r2SCAN meta-GGA predicts that Pt migration by the interstitial mechanism in VN [P-6m2] has a Bader charge on Pt at the saddle point of -0.17 e, a local magnetic moment on Pt in the transition state of 0 μB, a relaxation volume ΔV_rel at the transition state of 27.2 Å³, a closest Pt-N contact in the saddle-point configuration of 1.83 angstrom and a closest Pt-V contact in the saddle-point configuration of 2.11 angstrom.

r2SCAN meta-GGA gives the point defect S_Si in 4H-carborundum (4H polytype, charge +2, C3v symmetry, local vibrational mode: the 2nd highest of 3, mostly of atoms other than the defect's S, 2-fold degenerate, in a phonon gap) (remark: its lab check passed, but had no case like this) a harm. freq. of 683 cm-1, a harmonic frequency from the reduced set of displacements used to compare functionals of 686 cm-1 and a harmonic vibrational wavenumber after ³²S → ³⁴S isotopic substitution at the S atom of the defect of 681 cm-1.

PBE0-D3(BJ) on r²SCAN+rVV10 geometries predicts that the reaction Si-O + NH3 → Si-NH2 + H-O of one molecule with one Si-O bond in SiO2 (amorphous, densified) (single typical site: bond length 1.62 Å, Si under attack with 4 O neighbors, departing O with 2 Si neighbors and a bond angle of 125°) (remark: barely checked against measurements; the glass is a bond-switching model; probably about 0.2 eV too low, to judge by coupled cluster on molecules; a higher saddle may lie on the way) has an energy of the activated complex relative to the free gas and the bare glass of 2.51 eV.

LAK on r²SCAN geometries predicts that a Ga atom (neighbours O at 1.81, 1.88, 1.90 and 2.25 Å; H at 1.66 Å; nearest metal Zn at 2.75 Å; 1.66 Å from the defect) at an O vacancy holding one H (charge -1; as H on metal; the missing O was bonded to 2 Ga and 1 Zn; nearest metals Zn at 1.7 Å, Ga at 1.9 Å, Zn at 2.5 Å, Zn at 3.0 Å and Ga at 3.1 Å) in amorphous oxide of Ga and Zn in the atomic ratio 1:1 (remark: such values missed their lab check; a learned potential made the glass; metals trap two of the electrons; includes a lasting rearrangement of the glass) has a C_Q(⁷¹Ga) of -17.9 MHz and a quadrupolar asymmetry parameter η_Q of 0.13.